{"compound": "rhombohedral Si7C3", "space_group": "#160", "system": "-1.5% biaxial strain in the (0001) plane", "method": "GFN1-xTB (tight binding)", "volume [Å³/atom]": 14.8}
{"compound": "cubic vanadium", "space_group": "#229", "method": "WC", "density of states within about 0.2 eV of the Fermi level [states/eV per atom]": 1.796, "mean Fermi velocity [10⁵ m/s]": 3.899}
{"compound": "tetragonal HfVO4", "space_group": "#119", "method": "PBEsol", "volume [Å³/atom]": 12.4}
{"compound": "monoclinic CoNiGeSi", "space_group": "#6", "method": "r2SCAN", "volume [Å³/atom]": 12.4}